Formula	System	Functional	Remark	Formation energy SD over void-adjacent sites (net charge 0) [eV]	Formation energy SD over void-adjacent sites (net charge -1) [eV]	Formation energy SD over void-adjacent sites (net charge -2) [eV]
O2 molecule at an interstitial site in amorphous InGaZnO with an In:Ga:Zn ratio of 1:4:1	relative to O2 in the gas phase, for E_F at the conduction band minimum	DD-PBE0	a learned potential made the glass; not checked against measurements, and a related check on crystals missed; without dispersion	0.41	0.36	0.21